Computed values

formula; symmetry; system; functional; remark; result
ordered Mg0.5Zn0.5CuAs; P4mm; -; HSE06; -; cell volume per atom 16.2 A^3/atom
LiCrH2; P4/mmm; -; r2SCAN; -; "density 2.64 g/cm³; E_coh per atom 2.46 eV atom⁻¹; total density of states (TDOS) at EF 0.32 per eV per atom"
ordered AgI0.8Br0.2; Immm; -; HSE06; -; calculated minimum vertical gap between the valence and conduction bands 2.09 eV
Ra3SnO4(O2); Pmmm; -; HSE06; -; "calculated minimum vertical gap between the valence and conduction bands 3.65 eV; density 8.20 g/cm³; energy above the convex hull of competing phases 72 meV/atom"
Ca2VO4; P21/c; -; r2SCAN+U; the magnetic order is undecided; "maximum magnetic moment on an individual atom 0.69 μ_B; magnetization 0.13 T; energy gain of the FM state over the most stable alternative spin configuration 0.0 meV per magnetic atom"
TiGa2; Cmcm; -; r2SCAN; -; "density 6.54 g/cm³; E_coh per atom 3.84 eV atom⁻¹; total density of states (TDOS) at EF 0.604 per eV per atom"
AuSbF8; P-1; -; r2SCAN+D4; -; cell volume per atom 15.0 A^3/atom
Ba7Gd2O10; R-3m; -; r2SCAN; -; net spin moment 0.00 μ_B/atom
Ra2BaWO6; Fm-3m; -; HSE06; -; "calculated minimum vertical gap between the valence and conduction bands 4.13 eV; density 8.20 g/cm³; energy above the convex hull of competing phases 14 meV/atom"
BeThF6; I-4; -; PBE0; -; net spin moment 0.00 μ_B/atom
Rb2TaSbO6; P-6m2; -; HSE06; -; calculated VBM–CBM gap 4.30 eV
PtS; P42/mmc; no spin; r2SCAN; -; bulk modulus K 144 GPa